Computed values

We ran RPBE//r²SCAN+rVV10 on the reaction O-Hf(C5H5)(NMe2)2* + N2H4 → O-Hf(C5H5)(NMe2)(NHNH2)* + HNMe2 (co-reactant's ligand exchange; following O-H* + HfCp(NMe2)3 → O-Hf(C5H5)(NMe2)2* + HNMe2; the grafted Hf is bonded to one O of the surface) on α-cristobalite SiO2(101) surface with a single-silanol density of 4.9 nm⁻² (lateral cell area of 1.63 nm²) (remark: r2SCAN+rVV10 missed its lab check on barriers; a lower path may exist) and found that its activation energy from the adsorbed state is 1.55 eV, its transition state energy with respect to the isolated reactants is 1.23 eV and its reverse activation barrier measured from the adsorbed final state is 0.92 eV.